First-principles data

Crystal & Case & Theory & Remark & Result \\
\hline
gaseous tris(tert-butyl)gallium (Ga(tBu)3) & Ga atom (bonded to 3 C), isolated molecule & RPBE ΔSCF on r²SCAN+rVV10 geometries & its lab check passed, but lacked some of these elements & Ga 2p3/2 XPS chemical shift vs. Ga bonded to 3 C in gas-phase TMGa -0.65 eV \\
wurtzite-type GaN with lithium substituted on 16.7% and niobium on 16.7% of the cation sites & stress-free, one quasi-random Ga32Li8Nb8N48 cell & r²SCAN+rVV10 & - & mean net Bader charge of Ga 1.65 e; mean net Bader charge of Li 0.88 e; mean net Bader charge of Nb 2.35 e; mean net Bader charge of N -1.64 e \\
solid CH8BN (SMILES [BH3-][NH2+]C) & molecular crystal, space group Pnma, 4 formula units per primitive cell & r²SCAN+rVV10//rev-vdW-DF2 & the same calculation in rev-vdW-DF2 missed its lab check on differences between like compounds; melting and decomposition are ignored & vapour pressure at 25 °C expressed as log₁₀(p/Pa) -1.1; vapour pressure at 50 °C expressed as log₁₀(p/Pa) 0.1; vapour pressure at 100 °C expressed as log₁₀(p/Pa) 1.9; vapour pressure at 150 °C expressed as log₁₀(p/Pa) 3.4; T$_{sub}$(P$_{vap}$ = 1 Torr) 379 K \\
gas-phase dissociative electron attachment e⁻ + Hf(NMe2)2(NEtMe) → Hf(NMe2)2 + NEtMe⁻ & - & ωB97M-V//ωB97X-D3(BJ) & not checked against measurements & thermodynamic energy threshold E$_{thr}$ at 0 K 3.04 eV \\
clean TiN(100) surface & reaction [C4H7O]* + MoF6 → F* + [C4H7O]MoF5* at a full inhibitor layer of butanal (bound by butanal → C4H7O* + ½ H2; 5.6 per nm²), 1.78 nm² cell, gas at 10 Pa & transition-state theory on rev-vdW-DF2//r²SCAN+rVV10 & not checked against measurements; from a constrained structure, not a true saddle; its electronic state is in doubt; other bonds change too; the adsorbed precursor is ionized, so this holds only at about one per cell; the top may be a constrained point on the way into the layer; with estimated vibrations & log10 of the net rate per site in s⁻¹ at 250 °C, for this reaction in the absence of competing ones -3.1; log10 of the net rate per site in s⁻¹ at 400 °C, for this reaction in the absence of competing ones -2.3; log10 of the net rate per site in s⁻¹ at 550 °C, for this reaction in the absence of competing ones -3.1 \\
c-silicon & substitutional N atom next to the H interstitial, in its lowest form at each charge & r²SCAN & - & relaxation volume in charge state 0 -13.6 Å³; strain derivative of the formation energy in charge state 0 under tensile biaxial strain in the (001) plane 104 meV/%; strain sensitivity of the defect formation energy under [110] uniaxial tensile stress, signed minimum over orientations (q = 0) -35 meV/%; strain sensitivity of the defect formation energy under [110] uniaxial tensile stress, signed maximum over orientations (q = 0) 133 meV/% \\
a free-standing (001) film of 6 cation layers cut from brookite (Pbca) TiO2 & indexed on a 9.2 × 5.4 × 5.1 Å cell, with 2 HCl taken up on each face per 50 Å² cell & r²SCAN+rVV10 & not checked against measurements; these methods wrongly put other TiO2 phases below rutile & energy relative to bulk rutile (P42/mnm) and isolated HCl at 0 K 105.2 meV per cation; relative energy of the corresponding bulk phase (bulk rutile, P42/mnm, taken as zero) -15.8 meV per cation \\
2H-molybdenum diselenide & Mo-site Ta, with the pure elements as reservoirs & r²SCAN+rVV10 with HSE06 band edges & not checked against measurements & energy of defect formation with the Fermi level at the gap centre -0.89 eV; stable charge state q at midgap E$_{F}$ -1 e \\
c-boron nitride & N interstitial, charge 0, spin 1/2, about D2 symmetry, nucleus: B with 4 N at 1.55 to 1.56 Å, 6.03 Å from the atom with the most spin, mean of 4 alike & DD-PBE0 on HSE06 geometries & - & ¹¹B Fermi contact term A$_{iso}$ 1.79 MHz; ¹¹B anisotropic hyperfine constant b (A∥ = a + 2b) 0.09 MHz; C$_{Q}$(¹¹B) 0.08 MHz; Voronoi atomic spin population ρ 0.001 electrons \\
BPSG with an atomic ratio B:P:Si = 3:2:14 (modeled as Si$_{28}$B$_{6}$P$_{4}$O$_{75}$) & reaction B-O + H2O → B-OH + H-O of one molecule with one B-O bond, at one 1.38 Å bond picked as typical, with the attacked B bonded to 3 O, and the leaving O to 1 B and 1 P at an angle of 142° to the bond, in the product & r²SCAN+rVV10 & the glass is a bond-switching model & Bader charge on the attacked B atom 2.42 e; net atomic charge of the leaving O from Bader analysis -1.44 e; Bader charge on the O atom of the molecule -1.44 e; Bader charge of the transferred hydrogen 0.68 e \\
reaction MoH2Cp2* → MoH2(Cp)* + (Cp)* on Mo(110) precovered with 4.6 H per nm² & 1.75 nm² cell & harmonic transition-state theory on rev-vdW-DF2 & this method missed its lab check on clean surfaces' barriers; may be too fast, as any rise to the separated fragments isn't counted & log10 k$_{fwd}$ (s⁻¹) at 200 °C 10.2; log10 k$_{fwd}$ (s⁻¹) at 300 °C 10.7; log10 k$_{fwd}$ (s⁻¹) at 400 °C 11.0; decadic logarithm of the reactive sticking coefficient at 300 °C in the absence of blocking by the layer 0.0 \\
Ru(CH$_{3}$C(CH)C(CH$_{2}$)CH$_{3}$) on the Ru(10$\bar{1}$5) surface & - & r²SCAN+rVV10//rev-vdW-DF2 & the same calculation in rev-vdW-DF2 missed its lab check & formation energy relative to Ru(s), CH$_{4}$(g) and H$_{2}$(g) 4.13 eV \\
solution-phase equilibrium C$_{2}$H$_{2}$O$_{2}$S²⁻ + [Zn(H$_{2}$O)$_{6}$]²⁺ ⇌ [Zn(C$_{2}$H$_{2}$O$_{2}$S)(H$_{2}$O)$_{4}$]⁰ + 2 H$_{2}$O (solvent: water) & ligand, in any protonation state: thioglycolate & r²SCAN-D4/SMD//B3LYP-D4 with 12 explicit outer waters & the same calculation in ωB97M-V/SMD missed its lab check; the method's mean absolute error on like measurements is 1.9 log units & log K for binding at 25 °C 10.2 \\
glassy Al$_{2}$SiO$_{5}$ & reaction Al-O + H2O → Al-OH + H-O of one molecule with one Al-O bond, lowest found in a search over such bonds & PBE0-D3(BJ) on r²SCAN+rVV10 geometries & the same calculation in r2SCAN+rVV10 missed its lab check on reaction energies; a learned potential made the glass; the search is unsure in glasses with a metal; the attacked bond doesn't fully break & reaction energy relative to the gas-phase molecule and the pristine glass (negative = exothermic) -1.74 eV \\
intermediate in the aqueous oxidation of the Ge-Si bond of GeH-Si at a corner of a ten-atom cage cut from silicon and capped with H, as on a (111) face, with Si elsewhere (a cluster model of SiGe) by peracetic acid & 3 further explicit waters, etchant at 1 mol/L, multistep oxidation; at this point: with the bond whole & ωB97M-V/SMD//B3LYP-D4 & - & Ge-Si WBO (bond to leaving group) 0.92; IAO atomic charge at the Ge centre -0.13 e; IAO partial charge of the leaving silicon atom 0.51 e \\
InP:S (F-43m, N_S = 3.1×10²⁰ cm⁻³, 1.56% of P sites) & periodic array of neutral dopants, at the undoped r2SCAN+rVV10 lattice, no spin-orbit coupling & r²SCAN & not checked against measurements & doped-to-undoped band velocity ratio at the Fermi surface, corrected for supercell band folding 0.98; fraction of spectral weight remaining in the unfolded band at the Fermi surface (FS) 97 %; S-derived fraction of the band at the Fermi level E$_{F}$ 2.8 %; contribution of the replaced host atom to the band at the Fermi surface before doping 0.6 % \\